Computed values

When Ba$_3$Pd$_2$Ga$_2$(100) (space group Immm, orthorhombic) (8.7 Å film) is calculated with DFT-HSE06, the density of states N(E) averaged over approximately E$_F$ ± 0.2 eV is 0.602 states/eV per atom.
When PdTeSe (space group P2$_1$/m, monoclinic) is calculated with HLE17, the density of states N(E) averaged over approximately E$_F$ ± 0.2 eV is 0.486 states/eV per atom.
We ran r²SCAN+rVV10 on V$_3$Ir(110) (space group Fm-3m, cubic) (8.4 Å film) and found that its density of states N(E) averaged over approximately E$_F$ ± 0.2 eV is 0.844 states/eV per atom.
When the (100) surface of CeCu2Si2 (space group I4/mmm) (8.1 Å film) is calculated with HISS (remark: doubtful: the average over energy may be far from the value at the Fermi level itself, and can even change the other way), the density of states N(E) averaged over approximately E$_F$ ± 0.2 eV is 0.522 states/eV per atom.
We ran DFT-PBEsol on the (110) surface of Ba2LaAu (space group P4mm) (13.8 Å film) and found that its density of states N(E) averaged over approximately E$_F$ ± 0.2 eV is 1.568 states/eV per atom.
When the (010) surface of HfNb3C2N2 (space group Cm) (4.6 Å film) is calculated with DFT-HSE06, the density of states N(E) averaged over approximately E$_F$ ± 0.2 eV is 0.501 states/eV per atom.
We ran DFT-r2SCAN on Ta$_6$RhPt$_5$(001) (space group Immm, orthorhombic) (11.8 Å film) and found that its density of states N(E) averaged over approximately E$_F$ ± 0.2 eV is 0.797 states/eV per atom.
When Pt$_5$Cu(010) (space group Cmmm, orthorhombic) (11.6 Å film) is calculated with DFT-r2SCAN, the density of states N(E) averaged over approximately E$_F$ ± 0.2 eV is 1.030 states/eV per atom.